[PBEsol+DMFT] Bi4Ni in P4/nbm, (100)-oriented surface, 9.7 Å thin film: largest local d moment surviving at long times in the paramagnet = 0.045 Bohr magnetons, largest unscreened (instantaneous) d-shell local moment = 0.981 Bohr magnetons, mass enhancement m*/m = 1.068
[PBEsol+DMFT] Al8Mo3 in C2/m, Mn incorporated on the Mo sublattice (MnMo) (12-fold site), site fraction 1/9: largest local d moment surviving at long times in the paramagnet = 1.813 Bohr magnetons, largest unscreened (instantaneous) d-shell local moment = 2.421 Bohr magnetons
[PBEsol+DMFT] Ga5Mn in I4/mcm: largest local d moment surviving at long times in the paramagnet = 2.060 Bohr magnetons, largest unscreened (instantaneous) d-shell local moment = 2.663 Bohr magnetons
[PBEsol+DMFT] AsC2Cr4Ge in P-6m2, (11-20)-oriented surface, 4.4 Å thin film: largest local d moment surviving at long times in the paramagnet = 1.083 Bohr magnetons, largest unscreened (instantaneous) d-shell local moment = 2.215 Bohr magnetons, mass enhancement m*/m = 1.907
[PBEsol+DMFT] Nb3Se8V in Imm2: largest local d moment surviving at long times in the paramagnet = 1.030 Bohr magnetons, largest unscreened (instantaneous) d-shell local moment = 2.030 Bohr magnetons, mass enhancement m*/m = 1.575
[PBEsol+DMFT] Cu2La2O5 in Cm: largest local d moment surviving at long times in the paramagnet = 0.919 Bohr magnetons, largest unscreened (instantaneous) d-shell local moment = 0.982 Bohr magnetons
[PBEsol+DMFT] Cu3Au-type MnPt3: largest local d moment surviving at long times in the paramagnet = 3.961 Bohr magnetons, largest unscreened (instantaneous) d-shell local moment = 4.067 Bohr magnetons
[PBEsol+DMFT] CNTiZr in R3m, O incorporated on the N sublattice (ON), site fraction 1/7: largest local d moment surviving at long times in the paramagnet = 0.092 Bohr magnetons, largest unscreened (instantaneous) d-shell local moment = 1.481 Bohr magnetons